## Cu₂Mo₂O₅ (R3̄m)
DFT-r2SCAN results
remark: the magnetic order is undecided
magnetization M: 0.03 μB per atom

## FeP₃Si₂ (Imm2)
DFT-PBEsol results
magnetization M: 0.00 μB per atom